crystal	space group	system	functional	ground-state q_Bader(Si) [e]	defect-induced change in the Bader charge on silicon [e]
β-silicon nitride	No. 176	defect pair of Hf on the Si site and O on the N site, charge -3, on the N site with 3 Si at 1.73 to 1.74 Å, atom: Si with 1 O at 1.65 Å and 3 N at 1.75 Å, 1.6 Å from the defect	DFT-r2SCAN	3.08	0.00